compound & space group & system & method & remark & result \\
\hline
CaCuBN & #129 & substitutional Pb impurity at the Ca site (Pb$_{\mathrm{Ca}}$), 1-in-8 replacement & rev-vdW-DF2 & doubtful: it includes the strain energy of another functional's geometry & ΔE$_{sub}$ 4.44 eV \\
Ca$_3$InN$_3$ & #176 & neutral Ca-site vacancy (V$_{\mathrm{Ca}}$), cell size N$_{atoms}$ = 28 & r2SCAN meta-GGA & - & average nearest-neighbor outward relaxation at the defect site -0.542 Å; maximum change in position of a host atom 2.567 Å \\
Al$_6$As$_5$P & #8 & - & HSE06@PBE & - & calculated VBM–CBM gap 2.09 eV \\
YSc2AlC & P4/mmm & - & DFT (PBEsol) & doubtful: the average over energy may be far from the value at the Fermi level itself, and can even change the other way & average DOS within approximately ±0.4 eV of the Fermi level 0.455 states/eV per atom \\
Mg$_3$Y$_3$PdCuAl & #143 & neutral Mg-site vacancy (V$_{\mathrm{Mg}}$), cell size N$_{atoms}$ = 27 & HISS & - & average DOS within approximately ±0.4 eV of the Fermi level 0.583 states/eV per atom \\
AuCu$_2$Sn$_3$ & #167 & - & r2SCAN meta-GGA & - & average DOS within approximately ±0.4 eV of the Fermi level 0.322 states/eV per atom \\
(111)-oriented L12 ScRh$_3$ surface & - & 9.0 Å slab & r2SCAN meta-GGA & - & calculated VBM–CBM gap 0.00 eV \\
Pb2CdS2Se & I4/mmm & Ga substituting for Pb, 1 in 10 & DFT-LDA & doubtful: it includes the strain energy of another functional's geometry & ΔE$_{sub}$ 0.57 eV \\
MgRh3In2 & Cmmm & - & DFT-LDA & - & average DOS within approximately ±0.4 eV of the Fermi level 0.285 states/eV per atom \\
Ti3WNi2 & P4/mmm & (110) surface, 8.7 Å film & DFT (PBEsol) & - & E$_{vac}$ − E$_F$ 4.40 eV \\
(110)-oriented CrIr surface & #123 & 5.6 Å slab & DFT (PBEsol) & doubtful & E$_{vac}$ − E$_F$ 5.09 eV \\
Ti$_3$C$_2$Si & #194 & substitutional Be impurity at the Si site (Be$_{\mathrm{Si}}$), 1-in-8 replacement & DFT (PBEsol) & - & ΔE$_{sub}$ 1.60 eV \\
FeCo2PtNi4 & P4mm & neutral Ni vacancy (next to 4 Co, 4 Ni and 4 Pt), 32-atom cell & optPBE-vdW & - & average DOS within approximately ±0.4 eV of the Fermi level 1.120 states/eV per atom; spin polarisation of the electronic states near the Fermi level -51.91 %; total spin moment m$_s$ of the cell 35.37 μB; largest single-site spin moment (m$_{max}$) 2.733 μB \\
SrLaCo & #63 & - & r2SCAN meta-GGA & - & elastic Debye temperature θ$_D$ 119.8 K \\
SrCa2Ir & Cmcm & (001) surface, 13.8 Å film & mBEEF & doubtful: it includes the strain energy of another functional's geometry & surface energy σ 0.45 J/m² \\
ordered In$_{0.75}$Ga$_{0.25}$P$_{0.25}$Sb$_{0.75}$ & #1 & substitutional Sn impurity at the P site (Sn$_{\mathrm{P}}$), 1-in-4 replacement & r2SCAN+D3(BJ) & doubtful: it includes the strain energy of another functional's geometry & ΔE$_{sub}$ 1.12 eV \\
Sr$_6$ZnIn & #12 & neutral Sr on the In site (Sr$_{\mathrm{In}}$), 32-atom cell, μ$_i$ = μ$_i$(pure element) & HSE06 hybrid DFT & doubtful: it includes the strain energy of another functional's geometry & energy of formation 2.16 eV \\
Ga$_2$Te$_4$Se & #12 & - & HSE06+D3(BJ) & - & VRH shear modulus G 20.19 GPa; E$_{Hill}$ 49.11 GPa; max. Γ phonon freq. (computed cell) 265.8 cm^-1; Poisson's ratio ν$_H$ in the Hill approximation 0.216 \\
MgCr2Te4 & Fd-3m & - & r2SCAN+rVV10 & - & largest single-site spin moment (m$_{max}$) 3.311 μB \\
Sr$_2$Pt$_3$AgSn$_4$ & #115 & neutral Ag on the Pt site (Ag$_{\mathrm{Pt}}$) (4-fold site), 30-atom cell, μ$_i$ = μ$_i$(pure element) & rev-vdW-DF2 & doubtful: it includes the strain energy of another functional's geometry & energy of formation 0.75 eV \\
H$_4$MnPO$_5$F & #2 & neutral H-site vacancy (V$_{\mathrm{H}}$) (site 4 of 4), cell size N$_{atoms}$ = 24 & r2SCAN meta-GGA & - & total spin moment m$_s$ of the cell 9 μB; largest single-site spin moment (m$_{max}$) 4.398 μB \\
ordered YGa$_{1.5}$Al$_{1.5}$ & #166 & - & r2SCAN meta-GGA & - & cell parameter a 6.192 Å; lattice parameter c 27.89 Å; mass per unit volume 5.035 g/cm^3; mean nearest-neighbour distance 2.812 Å; minimum atomic pair distance r$_{min}$ 2.682 Å \\
Cd$_4$ZnHgSe$_5$Te & #8 & - & vdW-DF2 & doubtful: it includes the strain energy of another functional's geometry & energy relative to the composition-weighted average of Cd$_4$Zn$_2$Se$_5$Te and Cd$_4$Hg$_2$Se$_5$Te in their Cm forms 5.093 meV per atom \\
(11$\bar{2}$0)-oriented ordered Cs$_{0.5}$K$_{0.5}$CdSb surface & #164 & 9.6 Å slab & PBEsol+D3(BJ) & - & VBM depth below vacuum 3.69 eV \\